[transition-state theory on r2SCAN+rVV10] amorphous SiO₂ with a surface OH concentration of 4.1 per nm², reaction O-H* + (O)2Zr(C5H5)(NMe2)* → (O)3Zr(C5H5)* + HNMe2 (later ligand exchange; following O-H* + ZrCp(NMe2)3 → O-Zr(C5H5)(NMe2)2* + HNMe2 and then O-H* + O-Zr(C5H5)(NMe2)2* → (O)2Zr(C5H5)(NMe2)* + HNMe2; the grafted Zr is bonded to two O of the surface), 1.45 nm² cell (remark: this method missed its lab check on barriers; may be largely strain; one patch of a glass that a learned potential made): log10 k (k in s⁻¹) at 100 °C = 11.5, log10 k (k in s⁻¹) at 200 °C = 11.8, log10 k (k in s⁻¹) at 300 °C = 11.9, log10 k (k in s⁻¹) at 400 °C = 12.0
[transition-state theory on r2SCAN+rVV10] Si(100)-(2×1) with one Si–OH and one Si–H on every dimer (same-side OH ordering along the row), reaction O-H* + InMe3 → O-InMe2* + CH4 (first ligand exchange), 1.18 nm² cell (remark: this method missed its lab check on barriers): base-10 logarithm of the forward reaction rate constant (s⁻¹) from the adsorbed complex at 400 °C = 10.0
[transition-state theory on r2SCAN+rVV10] otherwise H-covered Si(001)-2×1, reaction AsH3(g) → AsH2* + H* (dissociative adsorption; AsH2 goes to the Si atom and H to the Ge atom) at the two atoms of one dimer (bare Si and bare Ge), 2.36 nm² cell (remark: this method missed its lab check on barriers): log10 of the surface reaction rate constant in s⁻¹, starting from the adsorbed state, at 800 °C = 10.2, log10 of the surface reaction rate constant in s⁻¹, starting from the adsorbed state, at 1000 °C = 10.6